First-principles data

formula & symmetry & case & theory & remark & result \\
\hline
a free-standing (110) film of 8 cation layers cut from α-PbO2-type (Pbcn) GeO2 & - & indexed on a 4.3 × 5.3 × 4.8 Å cell, bare & r2SCAN+rVV10 & this method missed its lab check & change from the bulk in the spacing between cation layers 1 and 2 (counted from the surface, mean of both faces) -0.7 %; change from the bulk in the spacing between cation layers 2 and 3 (counted from the surface, mean of both faces) -0.3 %; change from the bulk in the spacing between cation layers 3 and 4 (counted from the surface, mean of both faces) -0.1 %; change from the bulk in the spacing between cation layers 4 and 5 (counted from the surface, mean of both faces) 0.0 % \\
tetragonal molybdenum disilicide & I4/mmm & (001) cleavage through a layer of interstitial O, C11b structure, 2.44 O per nm² or 1 per 4 primitive cells of the plane, neutral cell, cut between atomic planes 1.33 Å apart, with Si outermost on both sides & r2SCAN & - & rigid separation energy (at a rigid opening of 0.25 Å) 0.335 J/m²; rigid separation energy (at a rigid opening of 0.45 Å) 0.871 J/m²; rigid separation energy (at a rigid opening of 0.56 Å) 1.197 J/m²; rigid separation energy (at a rigid opening of 0.65 Å) 1.464 J/m²; rigid separation energy (at a rigid opening of 0.9 Å) 2.171 J/m²; rigid separation energy (at a rigid opening of 1.4 Å) 3.227 J/m² \\
ZrO$_{2}$:V,N (P21/c monoclinic) with 6.25% cation-site V and 3.12% anion-site N & - & stress-free, one quasi-random Zr30V2O62N2 cell & r2SCAN+rVV10 & - & mean Born effective charge of V 4.51 e; mean Born effective charge of Zr 5.35 e; mean Born effective charge of O -2.66 e; mean Born effective charge of N -2.14 e \\
beta-Ga2O3 & C2/m & Ir on Ga's site, on the Ga site with 6 O neighbours at a mean 2.00 Å, net spin 2 μB at charge +2 and 1 μB at charge +1 & r2SCAN & - & mass-weighted displacement ΔQ between the charge states (+2/+1) 1.31 amu^½ Å; largest displacement of an atom between the charge states (+2/+1) 0.08 Å \\